Computed values

Calculations on a Hf-for-La substitution next to a Hf-for-La substitution in hexagonal La2O3 (charge -1, spin 1/2, about C1 symmetry, nucleus: La with 7 O at 2.35 to 3.13 Å, 3.65 Å from the atom with the most spin) with HSE06 (remark: this charge is never the stable one; the cell is far too small for this state; the isotropic part lacks core polarization) yield a ¹³⁹La isotropic hyperfine coupling constant of 49.0 MHz and an anisotropic ¹³⁹La hyperfine coupling constant b (A∥ = a + 2b) of 7.89 MHz.